Calculated properties

We ran PBE on Pb<sub>2</sub>ZrHfO<sub>6</sub> (lead zirconium hafnium oxide) (R3m, No. 160) and found that its ρ is 8.734 g/cc, its mean NN distance is 2.126 Å, its cell length a is 5.906 Å and its lattice constant c is 14.73 Å. We ran PW91 on the Ti-In compound TiIn (P4/mmm, No. 123) and found that its formation energy per atom is -0.16 eV atom⁻¹. When Zr<sub>2</sub>SnHfO<sub>8</sub> (zirconium tin hafnium oxide) (I-42m, No. 121) is calculated with MACE-MPA-0 (machine-learned potential) (remark: doubtful: the cell is unstable against strain in DFT), the elastic stiffness coefficient c<sub>11</sub> is 423.4 GPa, the elastic stiffness coefficient c<sub>12</sub> is 128.8 GPa, the elastic stiffness coefficient c<sub>13</sub> is 93.37 GPa, the elastic stiffness coefficient c<sub>33</sub> is 284.0 GPa and the elastic stiffness coefficient c<sub>44</sub> is 24.87 GPa. When Mg<sub>3</sub>Zn<sub>5</sub>O<sub>8</sub> (magnesium zinc oxide) (Cm, No. 8) (-0.5% uniaxial deformation along [100]) is calculated with PBEsol, the electron effective mass is 0.22 mₑ. When ScInAl<sub>2</sub>N<sub>4</sub> (scandium indium aluminum nitride) (I-4, No. 82) (+1.2% uniaxial deformation along [001]) is calculated with PBE, the calculated E<sub>g</sub> (direct) is 2.888 eV. When AsB<sub>2</sub>N (P3m1, No. 156) is calculated with LDA, the formation energy per atom is -0.06 eV atom⁻¹. We ran r²SCAN on ScCuCr2S4 (P4/mmm) (at 2.5 GPa) and found that its largest local spin magnetic moment μ<sub>spin</sub> is 1.553 μB. We ran SevenNet-l3i5 (machine-learned potential) on AsNY<sub>2</sub> (P3m1, No. 156) (remark: doubtful: it relaxed to a cell whose proportions differ from the given one's by over 8%) and found that its volume per atom is 24.6 Å³/atom. We ran r2SCAN+D3(BJ) on AsB<sub>4</sub>N<sub>3</sub> (P-6m2, No. 187) (remark: doubtful: the gap is so narrow that the bands may be inverted) and found that its hole eff. mass (directional harmonic avg.) is 0.040 mₑ. We ran PBEsol on Pt<sub>3</sub>Zn<sub>3</sub>Sb<sub>2</sub> (platinum zinc antimonide) (Pmm2, No. 25) and found that its formation energy per atom is -0.18 eV atom⁻¹. When InGaAlAs<sub>3</sub> (indium gallium aluminum arsenide) (P3m1, No. 156) (at the lattice parameters of InGaAlSb<sub>3</sub>) is calculated with PBE, the Hill shear modulus is 22.51 GPa, the E<sub>VRH</sub> is 44.89 GPa, the elastic stiffness coefficient c<sub>11</sub> is 44.93 GPa, the elastic stiffness coefficient c<sub>12</sub> is 0.95 GPa, the elastic stiffness coefficient c<sub>13</sub> is -2.05 GPa and the elastic stiffness coefficient c<sub>33</sub> is 50.30 GPa. When SSeZn<sub>2</sub> (P3m1, No. 156) is calculated with PBEsol+U, the volume per atom is 19.9 Å³/atom.